Calculated properties

tetragonal BaRh₂Ga₂ in I4/mmm by r²SCAN -> interband ε2 (3 eV) 8.6, interband ε2 (5 eV) 5.2
monoclinic NaLiRuO₃ in C2/m by r2SCAN shifted to the HSE06 gap -> refractive index at long wavelengths 2.37, electronic permittivity 5.64, refractive index at 589 nm 3.11, birefringence at long wavelengths 0.634, birefringence at 589 nm 1.848, onset of direct absorption at 1 per μm 2.23 eV
orthorhombic Sr₄Pd₅PtP₆ in Immm by r²SCAN (remark: metallic, and in good metals electrons carry most of the heat) -> bulk over shear modulus 2.09, longitudinal sound speed 4.94 km/s, transverse sound speed 2.67 km/s, mean sound speed 2.98 km/s, Debye temperature 332 K, minimum lattice thermal conductivity 0.80 W/(m K)
rhombohedral LaMg₂Ag₂Sn₂ in R3̄m by r²SCAN -> permittivity at 633 nm (ε1) 7.0, permittivity at 633 nm (ε2) 20